ScInGa$_2$N$_4$ (P1, #1)
functional: PET-MAD-S 1.6 (machine-learned potential)
energy of mixing from InGaN2 and ScGaN2 in the Cm structure: 14.62 meV/atom

A15 Ta$_3$Ge (Pm$\bar{3}$n, #223)
functional: GGA-PBE
lattice constant a: 5.177 Å
density: 14.73 g/cm³
mean distance to the nearest neighbour: 2.665 Å
mean distance from Ge to its 12 nearest neighbours: 2.894 Å
experiment: Ta3Ge (Fe3P type, I-4): density 14.83 g/cm³ (X-ray density, X-ray powder diffraction)

SnO (Pmn2$_1$, #31), freestanding sheet, 4 layers
functional: HSE
ionization potential: 5.43 eV
experiment: SnO (P4/nmm): ionisation energy 4.65 eV (film, p-type, measured in air, photoelectron spectroscopy in air)

Hf$_2$SiGeTe$_8$ (Cm, #8)
functional: rev-vdW-DF2
remark: doubtful: the gap is so narrow that the bands may be inverted
mean electron effective mass: 0.32 electron masses

Cd$_3$HgZnTe$_5$ (P1, #1)
functional: PET-OMAD-S (machine-learned potential)
formation energy: -0.33 eV per atom

NaO$_3$Cl (P2$_1$/m, #11)
functional: revTPSS
calculated smallest direct gap: 5.429 eV

beta-Sn$_3$N$_4$ (0001) surface, 6.9 Å film
functional: GGA-PBE
surface energy: 1.48 J/m²

Ti (P6/mmm), (11-20) surface, 11.3 Å film
functional: GGA-PBE
density of states within about 0.2 eV of the Fermi level: 1.421 states/eV per atom

Hf2ZrS6 (C2/m)
functional: TPSS
remark: doubtful
mean electron effective mass: 0.57 electron masses

VNiSi (F-43m), neutral Ni-on-Si antisite, 24-atom cell, from the pure elements
functional: PET-OMat-S (machine-learned potential)
formation energy: 0.97 eV

HfTaSi (010) surface (Ima2, #46), 6.3 Å film
functional: GGA-PBE
work function: 3.49 eV

Cu2GaAlO4 (P-3m1), neutral Al vacancy, 32-atom cell
functional: PBE+U+D3
net spin moment of the cell: 2.999 μB
largest spin moment on one atom: 0.214 μB

chalcostibite CuSbS$_2$ (100) surface (Pnma, #62), 12.0 Å film
functional: HSE
electron affinity: 4.69 eV
experiment: CuSbS2 (Pnma): electron affinity 3.43 eV (XPS)

GeTi$_2$VO$_8$ (Cmm2, #35), neutral O vacancy ($\mathrm{Vac_{O}}$) (site 3 of 4), 24-atom cell, from the pure elements
functional: GGA-PBE
formation energy: 3.72 eV

ordered InSe$_{0.5}$S$_{0.5}$ (P6$_3$mc, #186), freestanding sheet, 2 layers
functional: HSE06@PBE
calculated smallest direct gap: 1.891 eV

TiCuAl$_2$ (110) surface (P4/mmm, #123), 6.0 Å film
functional: GGA-PBE
density of states within about 0.2 eV of the Fermi level: 0.789 states/eV per atom

t-HfO$_2$ (100) surface, 8.9 Å film
functional: GGA-PBEsol
calculated band gap: 3.27 eV
experiment: bulk HfO2 (amorphous): band gap 5.7 eV (electron energy loss spectroscopy)

GaAs (110) surface, 8.1 Å film
functional: bond-order (force field)
surface energy: 1.09 J/m²
experiment: surface energy 0.86 J/m² (zinc-blende, (110) face)

MgSn2Zn3S3Se3 (P31m)
functional: GGA-PBE
remark: doubtful
mean electron effective mass: 0.49 electron masses

ZrTiS$_2$Se$_2$ (Pm, #6), As on the S site ($\mathrm{As_{S}}$) (next to 1 Ti and 2 Zr), 1 in 8
functional: r2SCAN+D3(BJ)
lattice constant a: 5.861 Å
lattice constant b: 3.608 Å
lattice constant c: 6.257 Å
mean distance from the doped site to its 3 nearest neighbours: 2.605 Å
change in volume per atom: -0.965 %

HfVSi (100) surface (P4/nmm, #129), 5.4 Å film
functional: r²SCAN
surface energy: 2.77 J/m²

AlInGa₄P₄As₂ (Cm), (010) facet, 5.9 Å film
functional: GGA-PBEsol
mean distance to the nearest neighbour: 2.380 Å
distance between the film's outermost nuclei: 4.641 Å
shortest distance between two atoms: 2.335 Å

TiNbO4, (010) film, about 10 Å thick ({110} on the underlying tetragonal axes), with S for the outermost O
functional: r²SCAN
density of states within about 0.2 eV of the Fermi level: 0.497 states/eV per atom

PbCdSTe (11$\bar{2}$0) surface (R3m, #160), 6.4 Å film
functional: PET-MAD-S 1.6 (machine-learned potential)
surface energy: 0.21 J/m²

Si4C3Ge (Pmm2)
functional: TPSS
density of states within about 0.4 eV of the Fermi level: 0.104 states/eV per atom

cubic SrF2 (Fm-3m), Na substituting for Sr, 1 in 8
functional: GGA-PBEsol
net spin moment of the cell: 0.999 μB
largest spin moment on one atom: 0.089 μB

rock-salt SrTe (Fm$\bar{3}$m, #225), Hg on the Sr site ($\mathrm{Hg_{Sr}}$), 1 in 16
functional: AM05
remark: doubtful: it includes the strain energy of another functional's geometry
substitution energy: 4.27 eV

Al4As3P (P-43m)
functional: WC
hole mass (harmonic mean over directions): 0.244 m_e

AgAl (R$\bar{3}$m, #166), In on the Ag site ($\mathrm{In_{Ag}}$), 1 in 16
functional: GGA-PBEsol
density of states within about 0.4 eV of the Fermi level: 0.331 states/eV per atom

SnSi$_2$N$_4$ (Pm, #6)
functional: r²SCAN
mean electronic relative permittivity: 4.753
long-wavelength refractive index (mean over directions): 2.180

PtPdGeSi (Pmn21)
functional: optB86b-vdW
density of states within about 0.2 eV of the Fermi level: 0.262 states/eV per atom

1T-SnSe$_2$ (P$\bar{3}$m1, #164), freestanding sheet, 2 layers
functional: MS2
calculated smallest direct gap: 1.318 eV
experiment: bulk SnSe2 (CdI2 type, P-3m1): smallest direct gap 1.97 eV (single crystal, 77 K, allowed direct transitions, optical absorption edge)